First-principles data

zirconium disilicide (ZrSi₂) in Cmcm, vanadium substitutional on Si, lowest-energy inequivalent site, rich limits bounded by the elemental phases or spontaneous vacancy formation, competing compounds not considered | PBEsol on r²SCAN geometries (remark: not checked against measurements) | dissolution energy of V from bulk V (Zr-rich) 0.27 eV | dissolution energy of V from bulk V (Si-rich) 1.40 eV
inward transport of H at the Al-terminated γ-TiAl(110) surface, indices of the four-atom cell, the most weakly bound atom of an adsorbed layer of 10.2 H atoms/nm² (7 per cell), with the others left on the surface, from its most stable site up to 2.15 Å deep to that 2.15 to 5 Å deep | rev-vdW-DF2 (remark: not checked against measurements) | overall ΔE‡ (no ZPE correction) 0.45 eV | ΔZPE‡ 0.05 eV | attempt frequency at 300 °C 5.6e+12 s⁻¹